First-principles data

an O vacancy near the interface of SiO2 on the polar faces of Al0.25Ga0.75N (4.4 Å into the amorphous SiO2 from interface 1, the metal face, (0001), of Al0.25Ga0.75N against SiO2, at a site bonded to 2 Si) was studied in HISS (remark: one site in one model; shallow levels aren't counted; includes a wider rearrangement of the stack), where its stable charge state q at E$_{F}$ = E$_{V}$ (Al$_{0.25}$Ga$_{0.75}$N) equals 2 e and its stable charge q at the Al$_{0.25}$Ga$_{0.75}$N conduction-band edge Fermi level position equals 0.00 e.